Within r2SCAN shifted to the HSE06 gap, lithium copper neptunium selenide (Li3CuNp2Se6) (space group C2/m) is found to have a computed energy difference ΔE (absorption onset minus band gap) of 0.04 eV, a direct-transition absorption onset at α = 10 × 10⁴ cm⁻¹ of 1.65 eV, a direct absorption coefficient at 589 nm of 11 per μm and an ideal solar cell efficiency η (thickness L = 0.5 μm, direct absorption) of 29.1 %.